Q: What does r2SCAN meta-GGA give for Ta at the symmetric tilt GB in hcp Ru with boundary plane (10-13) and tilt axis [1-210] (1.5 at/nm² of solute) (remark: this method missed its lab check)?
A: The minimum segregation energy over all sites, relative to the most stable bulk Ru site (negative if bound) is -0.58 eV.